DFT results

Rb2Pb2PaS6 (rubidium lead protactinium sulfide) (space group C2/m, monoclinic)
functional: r2SCAN+rVV10
CIELAB lightness: 52
a* (CIELAB colour): -1
b*: -7
C*: 7

ErPtZn intermetallic (space group Pnma, orthorhombic)
functional: DFT-r2SCAN
CIELAB lightness: 77
a* (CIELAB colour): 2
b*: 3
C*: 4

V4AlGeC2 (space group P-6m2, hexagonal)
functional: DFT-r2SCAN
CIELAB lightness: 75
a* (CIELAB colour): 0.00
b*: 0.00
C*: 0.00

La3Ru2Ge4 (space group C2/m)
functional: DFT-r2SCAN
CIELAB lightness: 73
a* (CIELAB colour): 1
b*: 0.00
C*: 1

YSn2Te4 (yttrium tin telluride) (space group Cmcm, orthorhombic)
functional: r2SCAN+rVV10
CIELAB lightness: 75
a* (CIELAB colour): 4
b*: 0.00
C*: 4

Au5Zn7 intermetallic (space group C2/m, monoclinic)
functional: DFT-r2SCAN
CIELAB lightness: 88
a* (CIELAB colour): 2
b*: 3
C*: 4

VPt2Zn intermetallic (space group P4/mmm, tetragonal)
functional: DFT-r2SCAN
CIELAB lightness: 81
a* (CIELAB colour): -2
b*: -1
C*: 2

LiSr2Si3 (lithium strontium silicide) (space group Fddd, orthorhombic)
functional: DFT-r2SCAN
CIELAB lightness: 67
a* (CIELAB colour): -1
b*: -3
C*: 4